According to DFT-LDA, the (110) surface of InLiO (P4/mmm) (10.4 Å film) has an electronic density of states near the Fermi level (within about 0.2 eV) of 0.151 states/eV per atom.
At the DFT (PBE) level, zincblende GaBi (F$\bar{4}$3m) shows an electronic density of states near the Fermi level (within about 0.2 eV) of 0.093 states/eV per atom.
At the r2SCAN+SOC level, HfTiN$_2$ (Pmmn) shows an electronic density of states near the Fermi level (within about 0.2 eV) of 0.367 states/eV per atom.
At the r2SCAN+rVV10 level, a (0001) film of Ag$_2$In$_3$ (thickness ≈ 12 Å, Sn substituted for the outermost In) (remark: doubtful) shows an electronic density of states near the Fermi level (within about 0.2 eV) of 0.276 states/eV per atom.
According to DFT (PBE), the (110) surface of TiCoCu2 (Pmmm) (4.3 Å film) (remark: doubtful) has an electronic density of states near the Fermi level (within about 0.2 eV) of 1.079 states/eV per atom, a spin polarisation of the electronic states near the Fermi level of -38.04 % and a highest spin moment of any atom of 1.146 Bohr magnetons.
At the DFT-LDA level, the Ta$_5$NbN$_6$ (10$\bar{1}$0) surface (P$\bar{6}$2m) (13.5 Å thick film) shows an electronic density of states near the Fermi level (within about 0.2 eV) of 0.398 states/eV per atom.
At the DFT (PBE) level, the 4H-Au (0001) surface (P6$_3$/mmc) (4.8 Å thick film) shows an electronic density of states near the Fermi level (within about 0.2 eV) of 0.310 states/eV per atom.
According to DFT (PBEsol), the IrPd$_2$NiGe$_2$ (001) surface (P$\bar{4}$m2) (6.4 Å thick film) has an electronic density of states near the Fermi level (within about 0.2 eV) of 0.707 states/eV per atom.
According to DFT-LDA, fcc NiH (remark: doubtful) has an electronic density of states near the Fermi level (within about 0.2 eV) of 0.384 states/eV per atom.
At the DFT (PBE) level, the (110) surface of IrSn4 (Ccce) (8.4 Å film) shows an electronic density of states near the Fermi level (within about 0.2 eV) of 0.475 states/eV per atom.
According to DFT (PBE), VTiO$_4$ (Cmmm) has an electronic density of states near the Fermi level (within about 0.2 eV) of 0.488 states/eV per atom, a spin polarisation of the electronic states near the Fermi level of 99.63 % and a highest spin moment of any atom of 0.953 Bohr magnetons.
According to DFT (PBE), the Ga-I (010) surface (19.1 Å thick film) has an electronic density of states near the Fermi level (within about 0.2 eV) of 0.435 states/eV per atom.